Crystal & Functional & Nb spin moment [μ_B] & Cr spin moment [μ_B] \\
\hline
cubic Laves phase NbCr$_{2}$ & BEEF-vdW & 0.00 & 0.00 \\